Calculated properties

With DFT-LDA, we obtain for the Ga2Se3 analogue of monolayer α-In2Se3 (-1% in-plane biaxial strain, coherent polarization reversal, lattice parameters held fixed) (remark: not checked against measurements; the gap closes away from the polar form, so it's sensitive to the k-mesh) a switching barrier of 99.81 meV per 5-atom cell.

With DFT-LDA, we obtain for an α-In2Se3-type monolayer of In2S3 (at +2% biaxial strain, uniform polarization reversal at fixed lattice) (remark: not checked against measurements) a switching barrier of 44.23 meV per 5-atom cell.

With r2SCAN+rVV10, we obtain for an α-In2Se3 monolayer (-4% in-plane biaxial strain, coherent polarization reversal, lattice parameters held fixed) (remark: not checked against measurements) a switching barrier of 10.65 meV per 5-atom cell.